First-principles data

When rhombohedral TiFe$_{7}$O$_{12}$ [R$\bar{3}$m] is calculated with r²SCAN+U, the formation enthalpy is -1.9 eV/atom.

We ran r²SCAN+rVV10 on tetragonal ZrMgLi$_{2}$O$_{4}$ [I$\bar{4}$m2] and found that its formation enthalpy is -3.0 eV/atom.

We ran r2SCAN meta-GGA on hexagonal InTi$_{2}$B$_{2}$ [P$\bar{6}$m2] and found that its formation enthalpy is -0.8 eV/atom.

We ran r²SCAN+rVV10 on LiTcO4·3H2O [P63mc] and found that its formation enthalpy is -1.4 eV/atom.

We ran DFT (PBE) on triclinic Ni$_{2}$LiF$_{5}$ [P$\bar{1}$] and found that its formation enthalpy is -2.0 eV/atom.

When orthorhombic NaH$_{2}$PO$_{4}$ [Fdd2] is calculated with PBE0, the formation enthalpy is -1.9 eV/atom. As measured, NaH2PO4 (P21/c) has a formation enthalpy of -1536.8 kJ/mol (298 K).

We ran r²SCAN+rVV10 on monoclinic MnCl$_{4}$ [P2/c] and found that its formation enthalpy is -1.2 eV/atom.

We ran r²SCAN+rVV10 on tetragonal Ga$_{2}$SrSe$_{4}$ [I422] and found that its formation enthalpy is -1.2 eV/atom.

We ran r²SCAN+rVV10 on orthorhombic TcTiI$_{2}$Cl$_{6}$ [Cmmm] and found that its formation enthalpy is -1.2 eV/atom.

When trigonal Tl$_{2}$SiTeO$_{6}$ [P$\bar{3}$1c] is calculated with r²SCAN+rVV10, the formation enthalpy is -1.6 eV/atom.

We ran r²SCAN+rVV10 on NaNi2P2 [I4/mmm] and found that its formation enthalpy is -0.6 eV/atom.

We ran r²SCAN+rVV10 on Nb8SeS [P4/nmm] and found that its formation enthalpy is -0.4 eV/atom.

When monoclinic Ca$_{3}$Tl$_{4}$O$_{9}$ [C2/m] is calculated with r2SCAN meta-GGA, the formation enthalpy is -1.7 eV/atom.

When Co4F11 [P1] is calculated with r2SCAN meta-GGA, the formation enthalpy is -2.1 eV/atom.

When orthorhombic CrZrB$_{8}$ [Pmmm] is calculated with r2SCAN meta-GGA, the formation enthalpy is 0.0 eV/atom.

When orthorhombic NiPaGe [Pnma] is calculated with r2SCAN meta-GGA, the formation enthalpy is -0.6 eV/atom.

We ran r²SCAN+U on triclinic Co$_{3}$NiZnO$_{8}$ [P$\bar{1}$] and found that its formation enthalpy is -1.1 eV/atom.

When trigonal VZrF$_{6}$ [P$\bar{3}$1m] is calculated with r²SCAN+U, the formation enthalpy is -3.4 eV/atom.

When rhombohedral RhCd$_{6}$Cl$_{3}$ [R$\bar{3}$c] is calculated with r²SCAN+rVV10, the formation enthalpy is -0.3 eV/atom.

We ran r²SCAN+D4 on SbAsF8 [P21/m] and found that its formation enthalpy is -2.4 eV/atom.

We ran r2SCAN meta-GGA on GdFe3B2 [P6/mmm] and found that its formation enthalpy is -0.2 eV/atom.

We ran r²SCAN+rVV10 on orthorhombic Pd$_{2}$CsP$_{2}$ [Cmcm] (no spin) and found that its formation enthalpy is -0.6 eV/atom.

When tetragonal AuTlS$_{2}$ [P4/mbm] is calculated with HSEsol, the formation enthalpy is -0.2 eV/atom.

When tetragonal SrEuH$_{2}$F$_{6}$ [P4mm] is calculated with r2SCAN meta-GGA, the formation enthalpy is -3.2 eV/atom.